First-principles data

[DFT-HSE06] Cd2Si2SbP3 (C2): calculated band gap Eg = 1.46 eV
[DFT-r2SCAN] VSc3N4 (Cmmm), (201) surface plane: surface energy γ = 1.32 J m⁻²